Compound, System, Functional, Remark, Ground-state Bader charge of Mo [e], "Q_Bader of Mo (final state, incl. core-hole charge) [e]"
bare Mo(110) surface, "surface Mo atom (bonded to 10 Mo, and to 2 C and O of the adsorbate; 0.3 Å above the adsorbate-free surface's top heavy atom) beside the adsorbed product of the step W(CO)5* → W(CO)4* + CO* (earlier: W(CO)6 dissociates at its bond to CO), at a coverage of 0.89/nm²", r2SCAN on r2SCAN+rVV10 geometries, the product may have lower forms, 0.69, 0.22